First-principles data

RPBE predicts that the (100) surface of gamma-Nb4N3 (I4/mmm) has an energy of oxygen adsorption with the revised Perdew–Burke–Ernzerhof (RPBE) functional of -1.28 eV.
RPBE predicts that YFe₅B₂(112) surface (P4/mmm) (slab: large) has an energy of oxygen adsorption with the revised Perdew–Burke–Ernzerhof (RPBE) functional of -2.551 eV.
RPBE gives La₃Ni₄Si₄(114) surface (Immm) (slab: large) an energy of oxygen adsorption with the revised Perdew–Burke–Ernzerhof (RPBE) functional of -1.72 eV.
RPBE predicts that BaPdZn(101̄2) surface (P6₃/mmc) has an energy of oxygen adsorption with the revised Perdew–Burke–Ernzerhof (RPBE) functional of -1.15 eV.